Computed values

tantalum zinc tin carbide (Ta4ZnSnC2) [P-6m2, No. 187] by vdW-DF (remark: doubtful: it includes the strain energy of another functional's geometry) => enthalpy of formation -0.3 eV atom⁻¹
lithium mercury phosphide (Li4HgP2) [R-3m, No. 166] by DFT (r2SCAN) => enthalpy of formation -0.6 eV atom⁻¹
Ge3C4 [C2/m, No. 12] by PET-OMAD-S (machine-learned potential) => enthalpy of formation 0.6 eV atom⁻¹
IrBO3 [R-3c, No. 167] by hybrid DFT (HSE06) (remark: doubtful: it includes the strain energy of another functional's geometry) => enthalpy of formation -1.6 eV atom⁻¹
AgCd2GaS2Se2 [Cm] by DFT (PBEsol) => enthalpy of formation -0.5 eV atom⁻¹
cesium actinium sulfide (CsAcS2) [P6_3/mmc, No. 194] by DFT (r2SCAN) => enthalpy of formation -2.2 eV atom⁻¹
Cs2TiClBr5 [I4mm, No. 107] by OFR2 => enthalpy of formation -1.9 eV atom⁻¹
SrAlB2O6 [R-3, No. 148] by DFT (r2SCAN) => enthalpy of formation -2.8 eV atom⁻¹
GaAlAs2 [Cm] by LAK (remark: doubtful: it includes the strain energy of another functional's geometry) => enthalpy of formation -0.5 eV atom⁻¹
ordered Ta0.5Nb0.5Co [P2_1/m, No. 11] by SCAN+rVV10 (remark: doubtful: it includes the strain energy of another functional's geometry) => enthalpy of formation -0.2 eV atom⁻¹
Sr2Cd3ZnGa4 [P-4m2] by DFT (r2SCAN) => enthalpy of formation -0.3 eV atom⁻¹
Ti2GeN [P6_3/mmc, No. 194] by vdW-DF-cx (remark: doubtful: it includes the strain energy of another functional's geometry) => enthalpy of formation -1.4 eV atom⁻¹